formula; symmetry; system; functional; remark; result
paratellurite (tellurium(IV) oxide); -; Bi_Te, with the pure elements as reservoirs; rev-vdW-DF2 with HSE06 band edges; not checked against measurements; "formation energy with the Fermi level at midgap -0.78 eV; energetically most favorable charge state, Fermi level halfway between VBM and CBM -1 e"
GaAl3P4; P-43m; Pt_Ga, an ordered alloy, with the pure elements as reservoirs; rev-vdW-DF2 with HSE06 band edges; not checked against measurements; "formation energy with the Fermi level at midgap 2.13 eV; energetically most favorable charge state, Fermi level halfway between VBM and CBM 0.00 e"
Ga3AlP4; P-43m; Ge_P, an ordered alloy, with the pure elements as reservoirs; hybrid DFT (HSE06); not checked against measurements; "formation energy with the Fermi level at midgap 1.70 eV; energetically most favorable charge state, Fermi level halfway between VBM and CBM -1 e; defect formation energy ΔH_D,q (q = +1, E_F = E_V) 2.20 eV; defect formation energy ΔH_D,q (q = 0, E_F = E_V) 2.36 eV; defect formation energy ΔH_D,q (q = -1, E_F = E_V) 2.84 eV"
hafnium(IV) silicate (HfSiO4); I4_1/amd; Pd_Si, in the growth that favours it most, with chemical potentials relative to the elements of -0.08 eV for Pd and -7.1 eV for Si; r2SCAN with HSE06 band edges; "not converged with the cell's size; not checked against measurements"; formation energy with the Fermi level at midgap 3.21 eV
rhombohedral lanthanum aluminium oxide; -; Cl_i, with the pure elements as reservoirs; hybrid DFT (HSE06); "a lower state may be missing; the guest may have taken a host atom's site; not checked against measurements"; "formation energy with the Fermi level at midgap 6.37 eV; energetically most favorable charge state, Fermi level halfway between VBM and CBM 1 e; defect formation energy ΔH_D,q (q = +2, E_F = E_V) 3.21 eV; defect formation energy ΔH_D,q (q = +1, E_F = E_V) 3.63 eV"
Ge4Se3S; P-1; Te_Se, an ordered alloy, on the 2i site with 3 Ge neighbours at a mean 2.56 Å, with the pure elements as reservoirs; rev-vdW-DF2 with HSE06 band edges; not checked against measurements; "formation energy with the Fermi level at midgap 0.53 eV; energetically most favorable charge state, Fermi level halfway between VBM and CBM 0.00 e"
Zn4SeS3; P-43m; Au_Zn, an ordered alloy, with the pure elements as reservoirs; rev-vdW-DF2 with HSE06 band edges; not checked against measurements; "formation energy with the Fermi level at midgap 2.43 eV; energetically most favorable charge state, Fermi level halfway between VBM and CBM -1 e"
ferroelectric LiNbO3; R3c; In on Li's site, with the pure elements as reservoirs; hybrid DFT (HSE06); not checked against measurements; formation energy with the Fermi level at midgap 0.52 eV
dysprosium sesquioxide (Dy2O3); Ia-3; Al_i, with the pure elements as reservoirs; rev-vdW-DF2 with HSE06 band edges; "a lower state may be missing; an unsure finite-size correction; the guest's 4f shell is frozen; not checked against measurements"; formation energy with the Fermi level at midgap -0.53 eV
cristobalite-like germanium(IV) selenide; I-42d; I_Se, with the pure elements as reservoirs; rev-vdW-DF2 with HSE06 band edges; not checked against measurements; "formation energy with the Fermi level at midgap 0.79 eV; energetically most favorable charge state, Fermi level halfway between VBM and CBM 1 e"
Mg3CdTe4; P-43m; As_Cd, an ordered alloy, with the pure elements as reservoirs; hybrid DFT (HSE06); not checked against measurements; "formation energy with the Fermi level at midgap 2.59 eV; energetically most favorable charge state, Fermi level halfway between VBM and CBM 1 e; defect formation energy ΔH_D,q (q = +1, E_F = E_V) 1.22 eV; defect formation energy ΔH_D,q (q = 0, E_F = E_V) 2.83 eV; defect formation energy ΔH_D,q (q = -1, E_F = E_V) 4.81 eV"
1T-hafnium(IV) sulfide; -; Sr_Hf, with the pure elements as reservoirs; r2SCAN+rVV10 with HSE06 band edges; not checked against measurements; "formation energy with the Fermi level at midgap 2.86 eV; energetically most favorable charge state, Fermi level halfway between VBM and CBM -2 e"
galena (PbS); Fm-3m; interstitial K, with the pure elements as reservoirs; r2SCAN+rVV10 with HSE06 band edges; "a lower state may be missing; not checked against measurements"; "formation energy with the Fermi level at midgap 0.68 eV; energetically most favorable charge state, Fermi level halfway between VBM and CBM 1 e"
MgAl2O4 spinel; Fd-3m; Zr on Al's site, with the pure elements as reservoirs; r2SCAN with HSE06 band edges; not checked against measurements; "formation energy with the Fermi level at midgap 0.32 eV; energetically most favorable charge state, Fermi level halfway between VBM and CBM 1 e"
rock-salt PbSe; Fm-3m; interstitial W, with the pure elements as reservoirs; r2SCAN+rVV10 with HSE06 band edges; "a lower state may be missing; not checked against measurements"; "formation energy with the Fermi level at midgap 3.70 eV; energetically most favorable charge state, Fermi level halfway between VBM and CBM 4 e"
MgZn7Se8; F-43m; Mn_Zn, an ordered alloy, on the 4b site with 4 Se neighbours at a mean 2.47 Å, with the pure elements as reservoirs; hybrid DFT (HSE06); "a hybrid suits this metal reservoir poorly; not checked against measurements"; "formation energy with the Fermi level at midgap -0.81 eV; energetically most favorable charge state, Fermi level halfway between VBM and CBM 0.00 e; defect formation energy ΔH_D,q (q = 0, E_F = E_V) -0.81 eV"
dizinc stannate (Zn2SnO4); P4_122; As_O, on the 8d site with 3 Zn + 1 Sn neighbours at a mean 2.04 Å, with the pure elements as reservoirs; r2SCAN with HSE06 band edges; "an unsure finite-size correction; not checked against measurements"; "formation energy with the Fermi level at midgap 4.74 eV; energetically most favorable charge state, Fermi level halfway between VBM and CBM 3 e"
Al7BN8; Cm; Ru_i, an ordered alloy, with the pure elements as reservoirs; rev-vdW-DF2 with HSE06 band edges; "a lower state may be missing; not checked against measurements"; "formation energy with the Fermi level at midgap 5.01 eV; energetically most favorable charge state, Fermi level halfway between VBM and CBM 0.00 e"
AlSb; F-43m; Cu on Al's site, with the pure elements as reservoirs; r2SCAN+rVV10 with HSE06 band edges; not checked against measurements; "formation energy with the Fermi level at midgap 1.55 eV; energetically most favorable charge state, Fermi level halfway between VBM and CBM -2 e"
zinc-blende ZnS; F-43m; Sb_Zn, with the pure elements as reservoirs; hybrid DFT (HSE06); not checked against measurements; "formation energy with the Fermi level at midgap 3.60 eV; energetically most favorable charge state, Fermi level halfway between VBM and CBM 1 e; defect formation energy ΔH_D,q (q = +3, E_F = E_V) 1.14 eV; defect formation energy ΔH_D,q (q = +2, E_F = E_V) 1.36 eV; defect formation energy ΔH_D,q (q = +1, E_F = E_V) 1.91 eV; defect formation energy ΔH_D,q (q = 0, E_F = E_V) 4.15 eV"
indium mononitride (InN); -; Pd_In, with the pure elements as reservoirs; r2SCAN with HSE06 band edges; "an unsure finite-size correction; a lower state may be missing; not checked against measurements"; "formation energy with the Fermi level at midgap 3.41 eV; energetically most favorable charge state, Fermi level halfway between VBM and CBM 3 e"
Al4Sb3As; P-43m; Gd_Al, an ordered alloy, with the pure elements as reservoirs; rev-vdW-DF2 with HSE06 band edges; "the guest's 4f shell is frozen; not checked against measurements"; "formation energy with the Fermi level at midgap 0.14 eV; energetically most favorable charge state, Fermi level halfway between VBM and CBM 0.00 e"
orthorhombic tritantalum pentanitride; -; Pd_i, with the pure elements as reservoirs; hybrid DFT (HSE06); "a lower state may be missing; a hybrid suits this metal reservoir poorly; not checked against measurements"; "formation energy with the Fermi level at midgap 0.55 eV; energetically most favorable charge state, Fermi level halfway between VBM and CBM 2 e; defect formation energy ΔH_D,q (q = +2, E_F = E_V) -1.73 eV; defect formation energy ΔH_D,q (q = +1, E_F = E_V) -0.39 eV; defect formation energy ΔH_D,q (q = 0, E_F = E_V) 0.99 eV"
MgZnO2; Pmc2_1; Pd_Zn, an ordered alloy, with the pure elements as reservoirs; hybrid DFT (HSE06); "a hybrid suits this metal reservoir poorly; not checked against measurements"; "formation energy with the Fermi level at midgap 4.09 eV; energetically most favorable charge state, Fermi level halfway between VBM and CBM 0.00 e; defect formation energy ΔH_D,q (q = +2, E_F = E_V) 2.06 eV; defect formation energy ΔH_D,q (q = +1, E_F = E_V) 2.55 eV; defect formation energy ΔH_D,q (q = 0, E_F = E_V) 4.09 eV; defect formation energy ΔH_D,q (q = -1, E_F = E_V) 7.15 eV"